Computed values

Formula, Symmetry, System, Method, "Distance from the Al atom to its nearest neighbour, S (charge +1) [Å]", Displacement of the Al atom from the lattice site (charge +1) [Å], "Distance from the Al atom to its nearest neighbour, S (charge 0) [Å]", Displacement of the Al atom from the lattice site (charge 0) [Å], "Distance from the Al atom to its nearest neighbour, S (charge -1) [Å]", Displacement of the Al atom from the lattice site (charge -1) [Å]
ordered GeSe0.25S0.75, No. 2, "Al on the Ge site, atomically ordered alloy, substitution at the 2i Wyckoff site, 3 neighbouring S atoms, average site–S distance 2.44 Å", DD-RSH-CAM, 2.25, 0.71, 2.33, 0.23, 2.35, 0.10